First-principles data

Compound & Space group & System & Theory & Remark & Heat of formation [eV/atom] & measured \\
\hline
ordered Ge$_{0.25}$Si$_{0.75}$ & No. 12 & - & PBEsol & - & 0.01 & - \\
3R-NbS2 & R3m & - & r2SCAN+rVV10 & - & -1.28 & NbS2 (phase not stated): formation enthalpy -356 kJ/mol (298.15 K) \\
SnSi4GeC4 & Cm & - & PET-OMAD-S (machine-learned potential) & - & 0.16 & - \\
Pt1 S2 Se2 Sn1 & No. 12 & sheet, 1 layer & PBE+D3(BJ) & - & -0.32 & - \\
Ni2 Pd1 Sb4 & No. 12 & - & PET-OMat-S (machine-learned potential) & - & -0.21 & - \\
clinopyroxene MgGeO3 & C2/c & - & PBE+D3 & doubtful: it includes the strain energy of another functional's geometry & -2.22 & MgGeO3 (phase not stated): formation enthalpy -1208.3 kJ/mol (298 K) \\
double perovskite tricalcium tungstate & - & - & r2SCAN & - & -3.08 & formation enthalpy -2933 kJ/mol, or -3.0399 eV/atom (298 K) \\
ordered Co$_2$Hf$_{0.5}$Zr$_{0.5}$Si$_{1.5}$Ge$_{0.5}$ & No. 38 & - & LDA & - & -0.81 & - \\